Calculated properties

YPt3 [P63/mmc, no. 194] by r²SCAN → avg. Bader charge (Y) 1.81 e, avg. Bader charge (Pt) -0.60 e
SrBr2·6H2O [P321, no. 150] by r²SCAN+rVV10 → avg. Bader charge (Sr) 1.72 e, avg. Bader charge (O) -1.25 e, avg. Bader charge (H) 0.60 e, avg. Bader charge (Br) -0.72 e
CaAg2ZrF8 [I-4, no. 82] by r²SCAN → avg. Bader charge (Ag) 0.79 e, avg. Bader charge (Ca) 1.72 e, avg. Bader charge (Zr) 2.89 e, avg. Bader charge (F) -0.77 e
TiNb2Pt [Ama2, no. 40] by r²SCAN → avg. Bader charge (Ti) 1.19 e, avg. Bader charge (Nb) 0.56 e, avg. Bader charge (Pt) -2.32 e
Cs2PtICl3 [Amm2, no. 38] by r²SCAN+rVV10 → avg. Bader charge (Cs) 0.86 e, avg. Bader charge (Pt) 0.40 e, avg. Bader charge (I) -0.34 e, avg. Bader charge (Cl) -0.59 e
Ni3PtAl4 [R3] by r²SCAN → avg. Bader charge (Ni) -1.57 e, avg. Bader charge (Pt) -3.08 e, avg. Bader charge (Al) 1.95 e
CsBr2F11 [I4/mcm, no. 140] by r²SCAN → avg. Bader charge (Cs) 0.98 e, avg. Bader charge (Br) 2.50 e, avg. Bader charge (F) -0.54 e
CaMg2Pd2Ge2 [R-3m, no. 166] by r²SCAN → avg. Bader charge (Ca) 1.45 e, avg. Bader charge (Mg) 1.55 e, avg. Bader charge (Pd) -1.19 e, avg. Bader charge (Ge) -1.08 e
HfTiW [Imma] by r²SCAN → avg. Bader charge (Hf) 1.05 e, avg. Bader charge (Ti) 0.74 e, avg. Bader charge (W) -1.78 e
BaAuP [P63/mmc] by r²SCAN+rVV10 → avg. Bader charge (Ba) 1.36 e, avg. Bader charge (Au) -0.55 e, avg. Bader charge (P) -0.82 e
Ba3LaBiS6 [R-3c] by r²SCAN+rVV10 → avg. Bader charge (Ba) 1.50 e, avg. Bader charge (La) 1.88 e, avg. Bader charge (Bi) 1.28 e, avg. Bader charge (S) -1.28 e
FeGa2SnO6 [P1, no. 1] by r²SCAN+U → avg. Bader charge (Fe) 1.49 e, avg. Bader charge (Ga) 1.99 e, avg. Bader charge (Sn) 2.54 e, avg. Bader charge (O) -1.33 e
Pd2HfGe [Cmcm] by r²SCAN → avg. Bader charge (Pd) -0.80 e, avg. Bader charge (Hf) 1.79 e, avg. Bader charge (Ge) -0.19 e
La3Ru2Au [P4/mmm, no. 123] by r²SCAN → avg. Bader charge (La) 1.27 e, avg. Bader charge (Ru) -1.36 e, avg. Bader charge (Au) -1.09 e
SrNbSbO6 [P-31c, no. 163] by r²SCAN → avg. Bader charge (Sr) 1.72 e, avg. Bader charge (Nb) 2.88 e, avg. Bader charge (Sb) 3.07 e, avg. Bader charge (O) -1.28 e
NaPbGaF6 [P312] by r²SCAN → avg. Bader charge (Na) 0.90 e, avg. Bader charge (Pb) 1.67 e, avg. Bader charge (Ga) 2.19 e, avg. Bader charge (F) -0.79 e